Calculated properties

At the r2SCAN meta-GGA level, an O atom (bonded to 2 In, 1 Ga and 1 Zn; 3.53 Å from the defect) at interstitial H (charge -1; as a hydroxyl; nearest metals Ga at 2.4 Å, Ga at 2.8 Å, Zn at 2.8 Å, In at 2.9 Å and In at 3.1 Å) in amorphous mixed oxide of indium, gallium and zinc in the atomic proportions 2:3:1 (remark: not checked against measurements; a learned potential made the glass; it may ionize in a larger cell; metals trap two of the electrons, and in HSE06 such forms are almost never as stable as charge +1; includes a lasting rearrangement of the glass; without the cell's charged background, about 0.2 eV higher per unit of positive charge; with the core hole its sign may differ) shows an O 1s XPS binding energy shift (initial-state approximation) referenced to the mean of all O sites in the defect-free film of -0.10 eV and a ΔE_B(O 1s, initial state) with respect to the same site in the defect-free cell of 0.00 eV. At the LAK on r2SCAN geometries level, an H atom (neighbours In at 1.82 Å (which has 4 O), Zn at 2.17 Å (4 O), In at 2.42 Å (5 O); nearest O at 2.40 and 2.55 Å) at an O vacancy with one H 2.4 Å away (charge -1; as H on metal; the missing O was bonded to 1 In and 2 Zn; the metals nearest to the vacant site are Zn at 1.5 Å, Zn at 1.6 Å, In at 2.4 Å, Zn at 2.8 Å and Zn at 2.9 Å) in amorphous mixed oxide of indium, gallium and zinc in the atomic proportions 5:1:6 (remark: such values missed their lab check, which had only other elements; a learned potential made the glass; it may ionize in a larger cell; metals trap two of the electrons, and in HSE06 such forms are almost never as stable as charge +1) shows a ²H quadrupolar coupling constant (C_Q) of 0.041 MHz and an asymmetry parameter η of the electric field gradient tensor of 0.05. At the r2SCAN-D4//ωB97X-D3(BJ) level, the gas-phase addition Mo((CH3)3CN)2Cl2 + H2 → MoH((CH3)3CNH)((CH3)3CN)Cl2 (remark: not checked against measurements) shows an activation enthalpy ΔH‡ at 298 K for the singlet pathway from isolated reactants of 137.1 kJ/mol. According to r2SCAN meta-GGA, an O atom (bonded to 1 In and 2 Zn; 2.84 Å from the defect) at interstitial H (charge +1; as a hydroxyl; nearest metals Ga at 2.4 Å, Zn at 2.6 Å, In at 2.7 Å, Ga at 3.2 Å and Zn at 3.3 Å) in low-density amorphous InGaZnO4 (4.75 g/cm³) (remark: not checked against measurements; a learned potential made the glass; includes a lasting rearrangement of the glass; without the cell's charged background, about 0.2 eV higher per unit of positive charge; with the core hole its sign may differ) has an O 1s XPS binding energy shift (initial-state approximation) referenced to the mean of all O sites in the defect-free film of -0.30 eV and a ΔE_B(O 1s, initial state) with respect to the same site in the defect-free cell of 0.01 eV. According to RPBE//rev-vdW-DF2, the reaction CO* → C* + O* on Al/Cu-terminated θ-CuAl2(101) has a barrier height from the adsorbed reactant to the transition state of 0.67 eV and a transition-state energy referenced to the vapour-phase reactant of 0.61 eV. At the r2SCAN+rVV10 level, the reaction SiH3Cl(g) → SiH2Cl* + H* (dissociative adsorption) at neighbouring atoms of two dimers in one row (bare Si and bare Si) on otherwise H-saturated Si(001)(2×1) (2.36 nm² supercell) shows a zero-point vibrational contribution to the activation energy out of the adsorbed precursor state of -0.03 eV, a ΔE_ZPE of the TS with respect to the separated reactants of -0.02 eV, a zero-point vibrational energy (ZPVE) correction to the adsorption energy of the reactant before it reacts of 0.01 eV and a difference in zero-point energy between the product and the separated reactants (product minus reactants) of 0.04 eV. At the DD-r2SCAN level, a S dopant on an O site paired with a Zr dopant on a Si site in quartz (silica) (P3221) (most stable geometry for each charge state) (remark: the supercell may bias an open shell's anisotropy; not checked against measurements) shows a minimum principal component of the elastic dipole tensor, charge state +1, Fermi level at the valence band maximum (positive for expansion) of -1.2 eV, a P_2 (principal elastic dipole components ordered P_1 ≤ P_2 ≤ P_3, positive = expansive), q = +1, E_F = E_VBM of 5.0 eV and a largest elastic dipole eigenvalue at charge +1, Fermi energy at the valence-band maximum (positive if the lattice expands) of 14.8 eV. According to r2SCAN+rVV10//rev-vdW-DF2, the reaction SiH3CH3* → CH3* + SiH3* on Si-terminated CoSi2(111) precovered with 0.7 iPr-dad per nm² (1.49 nm² cell, iPr-dad: 1,4-diisopropyl-1,4-diazabutadiene) (remark: the same calculation in rev-vdW-DF2 missed its lab check on clean surfaces' barriers) has a barrier height from the adsorbed reactant to the transition state of 1.92 eV, an activation energy of the reverse reaction from the separately adsorbed products of 2.92 eV and a transition-state energy referenced to the vapour-phase reactant of 1.56 eV. According to r2SCAN meta-GGA, Ag on Zn's site next to S on O's site in wurtzite ZnO (P63mc) (in its lowest form at each charge) (remark: its two charges lie on unlike sites or axes; not checked against measurements) has a trap level E_t − E_v (-/0) of 0.80 eV, a rate of change with pressure of E_T − E_V for the (0/-1) level of -8 meV/GPa and a pressure coefficient of the depth of the (0/-1) charge transition level below the conduction band edge of 19 meV/GPa. At the r2SCAN+rVV10 level, a top Y atom (originally bonded to 5 O) carrying 3 Cl and 1 py (the surface has 3 H on its O atoms; py = pyridine) on bare bixbyite Y2O3(111) (1.94 nm² cell) (remark: a state may be metastable) shows a Bader charge q of the yttrium atom of 2.19 e, a summed ligand Bader charge of -2.40 e, an outward relaxation of the Y atom of 0.79 Å and a bond length from the Y atom to its nearest bonded surface atom of 2.15 Å. At the r2SCAN molecular dynamics level, the recoil ejection of HfF4 from the surface of rearranged form of bare monoclinic HfO2(001), then modified (O replaced by 2 F: 5.7 per nm²) (kick along the outward normal to the group HfF4 as a whole with ligands that it shared with its neighbours, which has 3 Hf-O and 3 F-Hf bonds to the surface and whose Hf lies 1.69 Å below the highest atom, 1.06 nm² cell at 0 K, one trajectory after a recoil of 11.91 eV) (remark: may be off, as the trajectory didn't conserve energy well) shows a maximum restoring force on HfF4 of 5.75 eV/Å, a vertical displacement of HfF4 at maximum force of 0.50 Å, an ejection angle from the surface normal as the HfF4 clears the surface of 13 °, an E_∥ of HfF4 as it clears the surface of 0.07 eV, a rotational and vibrational kinetic energy of HfF4 on leaving the surface of 1.15 eV and a slab KE as the HfF4 fragment clears the surface of 1.21 eV. According to DFT (PBEsol), Ag_5 cluster adsorbed on Rh(111) (lowest-energy flat-lying configuration) has a shortest Ag-Ag internuclear distance in the cluster of 2.78 Å, a nearest-neighbour distance to surface Rh of 2.68 Å, a net atomic charge summed over the cluster, Bader method of 0.24 e, a Hirshfeld-partitioned net spin moment on the supported cluster of 0.0 μB and an E_adh, frozen free-cluster reference (positive = bound) of 8.10 eV. According to r2SCAN+rVV10 on r2SCAN geometries, one impact of a neutral 25 eV Xe atom on clean TiN(100) (incident along the normal, aimed at a point 0.1 Å from the highest Ti atom, on a line that passes 0.10 Å from Ti 0.2 Å below the top and 0.10 Å from N 2.2 Å below the top, slab at 0 K, at the moment of the greatest force on the projectile) (remark: not checked against measurements; one trajectory, not a mean) has a potential energy with respect to the substrate at rest and the projectile at infinite separation of 9.67 eV. At the rev-vdW-DF2//r2SCAN+rVV10 level, the reaction Cu* + Cl* + iPrOH(g) → Cu(OiPr)* + HCl(g) at a top Cu atom (originally bonded to 4 Cl) on CuCl2(001) surface (1.67 nm² supercell) (remark: not checked against measurements; a lower magnetic state may exist; its electronic state is in doubt) shows a ΔE of ligand uptake of 0.59 eV. At the harmonic transition-state theory on rev-vdW-DF2 level, the reaction Mo(PhEt)2* → Mo(PhEt)* + PhEt* on Mo(321) precovered with 7.8 H per nm² (1.67 nm² cell, PhEt: ethylbenzene) (remark: this method missed its lab check on clean surfaces' barriers; any barrier to entering the layer is left out; DFT didn't follow the whole path; may be too fast, as any rise to the separated fragments isn't counted) shows a log10 of the unblocked reaction probability per gas-surface encounter at 300 °C (no blocking by the layer) of 0.0. At the r2SCAN meta-GGA level, an O atom (neighbours Zn at 1.95 Å (which has 4 O), In at 2.08 Å (4 O), In at 2.19 Å (5 O), Zn at 2.29 Å (5 O); 2.65 Å from the defect) at an O vacancy holding one H (charge -1; as H on metal; the missing O was bonded to 3 In and 2 Zn; nearest metals In at 1.8 Å, Zn at 2.1 Å, In at 2.3 Å, In at 2.8 Å and Zn at 2.9 Å) in amorphous oxide of In and Zn in the atomic ratio 1:2 (remark: not checked against measurements; a learned potential made the glass; it may ionize in a larger cell; metals trap two of the electrons, and in HSE06 such forms are almost never as stable as charge +1; without the cell's charged background, about 0.2 eV higher per unit of positive charge; with the core hole its sign may differ) shows an O 1s XPS binding energy shift (initial-state approximation) referenced to the mean of all O sites in the defect-free film of 0.59 eV and a ΔE_B(O 1s, initial state) with respect to the same site in the defect-free cell of 0.62 eV.